When regular Si-O bond near the a-Y$_2$O$_3$/a-SiO$_2$ interface (0.7 Å into the amorphous SiO2 from interface 1, total charge 0, reaction: among the atoms of Si-O + a free H atom, a step that breaks Y-O, Y-O and Si-O and forms Y-O, Y-O, Y-O and O-H) is calculated with r²SCAN+rVV10 (remark: one path at one site in one model; a more direct path may be much lower; an end point may not be fully relaxed; may include a change elsewhere in the stack; not checked against measurements), the saddle-point energy relative to the neutral site and a free H atom is 1.05 eV.